{"formula": "AlN(10-10) with one NH2 on each surface Al atom and one H on each surface N atom", "case": "Cl atom (bonded to Mo; Cl-Mo 2.54 Å) of intact adsorbed MoO2Cl2, θ = 1.08 nm⁻²", "xc": "r2SCAN ΔSCF on r2SCAN+rVV10 geometries", "remark": "not checked against measurements", "Cl 2p3/2 core-level shift (CLS) from the line of Cl bound to Mo in gas-phase MoO2Cl2 [eV]": -4.50, "initial-state contribution to the chlorine 2p3/2 chemical shift from chlorine bonded to molybdenum in MoO2Cl2 vapour [eV]": -3.31, "final-state contribution to the Cl 2p3/2 core-level shift relative to Cl bonded to Mo in gas-phase MoO2Cl2 [eV]": -1.19}
{"formula": "bare monoclinic ZrO2(-111)", "case": "Cl atom (bonded to 2 Zr of the surface) of reacted SiMe2Cl2 (split into C2H6ClSi (on O and Zr) and Cl (on Zr)), coverage 0.75 per nm²", "xc": "r2SCAN ΔSCF on r2SCAN+rVV10 geometries", "remark": "not checked against measurements; other products may be lower", "core-level Cl 2p3/2 binding-energy shift (relative to Cl bonded to Si in gaseous SiMe2Cl2) [eV]": -2.47, "initial-state part of the Cl 2p3/2 shift (relative to Cl bonded to Si in gaseous SiMe2Cl2) [eV]": -0.72, "final-state (screening) part of the Cl 2p3/2 shift (relative to Cl bonded to Si in gaseous SiMe2Cl2) [eV]": -1.75}
{"formula": "hydroxylated α-Al2O3(0001), with 15.3 bridging OH per nm²", "case": "Cl atom (in Cl2OV; bonded to V; accepting an H bond from O; Cl-V 2.29 Å) of the adsorbed product of the step O-H* + VOCl3 → O-VOCl2* + HCl, coverage 0.73 per nm²", "xc": "r2SCAN ΔSCF on r2SCAN+rVV10 geometries", "remark": "not checked against measurements; the product may have lower forms", "Cl 2p3/2 core-level shift (CLS) from the line of Cl bound to V in gas-phase VOCl3 [eV]": -4.09, "initial-state contribution to the chlorine 2p3/2 chemical shift from chlorine bonded to vanadium in VOCl3 vapour [eV]": -3.10, "final-state contribution to the Cl 2p3/2 core-level shift relative to Cl bonded to V in gas-phase VOCl3 [eV]": -0.99}
{"formula": "Ir(111) surface with a 1/4 ML (2×2) oxygen overlayer in fcc hollow sites", "case": "Cl atom (bonded to Al, and to Ir of the surface) of intact adsorbed AlMeCl2, θ = 0.98 nm⁻²", "xc": "RPBE ΔSCF on r2SCAN+rVV10 geometries", "remark": "not checked against measurements; at best metastable, as a reacted form is lower", "core-level Cl 2p3/2 binding-energy shift (relative to Cl bonded to Al in gaseous AlMeCl2, after adding the adsorbate-free surface's work function) [eV]": -1.89}
{"formula": "HfO2(001) (monoclinic, clean surface)", "case": "Cl atom (bonded to Zr) of intact adsorbed ZrCl4, θ = 0.95 nm⁻²", "xc": "PBEsol ΔSCF on r2SCAN+rVV10 geometries", "remark": "not checked against measurements; the surface is metastable, as it has a lower form; partly dissociated, with a bond stretched by over 18%; a bond of the surface opens", "Cl 2p3/2 core-level shift (CLS) from the line of Cl bound to Zr in gas-phase ZrCl4 [eV]": -2.25}
{"formula": "adsorbate-free wurtzite-type ZnO(10-10)", "case": "Cl atom (in Cl2Ti; bonded to Ti, and to 2 Zn of the surface) of the adsorbed product of the step TiCl3* → TiCl2* + Cl* (earlier: TiCl4 dissociates at its bond to Cl), θ = 0.75 nm⁻²", "xc": "PBEsol ΔSCF on r2SCAN+rVV10 geometries", "remark": "not checked against measurements; the product may have lower forms", "Cl 2p3/2 core-level shift (CLS) from the line of Cl bound to Ti in gas-phase TiCl4 [eV]": -1.42}
{"formula": "Si0.5Ge0.5(100)-(2×1), with one H on each dimer atom", "case": "Cl atom (in Cl5Si2; bonded to Si; one of 5 alike) of the adsorbed product of the step Si-H* + Si2Cl6 → Si-Si(SiCl3)Cl2* + HCl (SiCl3 = trichlorosilyl), coverage 0.82 per nm²", "xc": "PBEsol ΔSCF on r2SCAN+rVV10 geometries", "remark": "not checked against measurements; one random arrangement of the alloy; the product may have lower forms", "Cl 2p3/2 core-level shift (CLS) from the line of Cl bound to Si in gas-phase Si2Cl6 [eV]": -1.61}
{"formula": "pristine tungsten (110) substrate", "case": "Cl atom (bonded to Ta, and to 2 W of the surface; one of 2 alike) of intact adsorbed TaCl5, θ = 0.88 nm⁻²", "xc": "PBEsol ΔSCF on r2SCAN+rVV10 geometries", "remark": "not checked against measurements; partly dissociated, with a bond stretched by over 18%; at best metastable, as a reacted form is lower", "ΔEB(Cl 2p3/2) + Φ(adsorbate-free surface), relative to the average over 5 Cl bonded to Ta in gaseous TaCl5 [eV]": -1.80}